Calculated properties

* amorphous indium gallium zinc oxide with an atomic ratio of In:Ga:Zn = 2:3:1, Ga atom (bonded to 5 O at 1.85 to 2.32 Å), quenched sample no. 4, free of defects: DFT (r2SCAN) (remark: such values missed their lab check; a learned potential made the glass) C_Q(⁷¹Ga) 21.2 MHz, asymmetry ηQ of the quadrupole coupling tensor 0.18